DFT (r2SCAN) predicts that the orthorhombic BaF₆Mg₂ (201) surface (space group Pnma) has a surface energy of 0.62 J/m². DFT (r2SCAN) gives the (111) surface of Zn15Be16SnTe32 (space group I-4m2) a surface energy of 0.30 J/m².